First-principles data

r²SCAN+D3(BJ) predicts that orthorhombic ordered CuInSe0.25S1.75 [Imm2] (remark: doubtful: it includes the strain energy of another functional's geometry) has an energy of mixing from CuInS2 and CuInSe2 in the P-4m2 structure of 3.057 meV/atom.